Simulation summary

(100) Ge2Si surface in Imma, H-capped slab of thickness 7.9 Å by DFT-LDA (remark: doubtful: it includes the strain energy of another functional's geometry) → E_surf with the bulk solid and H2 molecules as reference states 0.108 J m⁻²
(11-20) Al2CS surface in R3m, 6.9-Å-thick slab by PW91 → CBM depth below vacuum 3.76 eV
(010) SnGeSeTe surface in R3m, 4.2-Å-thick slab by PW91 (remark: doubtful: it includes the strain energy of another functional's geometry) → specific surface energy 0.16 J m⁻²
(100) polar orthorhombic ZrO2 surface, 8.0-Å-thick slab by AM05 (remark: doubtful: it includes the strain energy of another functional's geometry) → specific surface energy 1.34 J m⁻²; vs experiment: ZrO2 (monoclinic, P21/c): mean surface energy 3.4 J/m² (surface enthalpy, anhydrous surface, averaged over facets, calorimetry on nanoparticles)
2-MnP4 by DFT (PBE) → calculated E_g (direct) 0.550 eV; vs experiment: MnP4 (monoclinic 8-layer (8L), C2/c): band gap 0.28 eV (single crystal, thermal gap, twice the resistivity activation energy, resistivity vs temperature)
(001) Ta4N5 surface in I4/m, 6.4-Å-thick slab by DFT (PBE) (remark: doubtful: it includes the strain energy of another functional's geometry) → specific surface energy 1.45 J m⁻²
AlGa5N6 in R3, As on the N site (site 2 of 4), 1 of 24 replaced by DFT (PBEsol) → substitution energy 3.37 eV
CuAgLi4Sb2 in R3m by SevenNet-l3i5 (machine-learned potential) → G_VRH 12.62 GPa, Hill Young's modulus E_H 34.83 GPa, C11 75.77 GPa, C12 40.17 GPa, C13 30.76 GPa, C33 81.00 GPa
(11-20) Mg4S2SeTe surface in P3m1, 10.5-Å-thick slab by DFT (PBE) (remark: doubtful: it includes the strain energy of another functional's geometry) → specific surface energy 0.39 J m⁻²
(0001) Fe3Re surface in P63/mmc, 10.0-Å-thick slab by DFT-LDA (remark: doubtful) → density of electronic states g(E) within roughly 0.2 eV on either side of the Fermi level 1.323 states/eV per atom
Si3N4, (0001) slab, ≈7-Å-thick layer by PBE+D3(BJ) → ionization energy 5.76 eV
Mg4SiGe in R-3m, (11-20) surface, 9.0 Å film by DFT (PBE) → calculated E_g (direct) 0.474 eV
Nb, (001) slab, ≈10-Å-thick layer by PW91 → workfunction 3.16 eV
Bi2Sb4Te9 in P1, neutral Te vacancy (site 1 of 9), simulation box of 30 atoms by r2SCAN+D3(BJ) → average outward movement of the atoms coordinating the defect site -0.151 Å, largest displacement magnitude among host-lattice atoms 0.445 Å
ordered Cd0.75Zn0.25Se in P-43m by DFT (PBE) → volume per atom 28.1 Å3/atom
(100) NiCoHfSi2 surface in I-4m2, 7.4-Å-thick slab by DFT (PBEsol) → specific surface energy 2.60 J m⁻²